Calculated properties

formula; symmetry; method; result
Ir2CoGa; Fm-3m; r²SCAN; "mean Bader charge (Ir) -0.72 e; mean Bader charge (Co) 0.58 e; mean Bader charge (Ga) 0.86 e"
HfNb2Fe9; R-3m; r²SCAN; "mean Bader charge (Hf) 1.62 e; mean Bader charge (Nb) 0.91 e; mean Bader charge (Fe) -0.38 e"
RbKMgH4; Cmcm, orthorhombic; r²SCAN; "mean Bader charge (Rb) 0.77 e; mean Bader charge (K) 0.79 e; mean Bader charge (Mg) 1.65 e; mean Bader charge (H) -0.80 e"
Li4NiSi2O7; P1; r²SCAN+U; "mean Bader charge (Li) 0.89 e; mean Bader charge (Ni) 1.30 e; mean Bader charge (Si) 3.30 e; mean Bader charge (O) -1.64 e"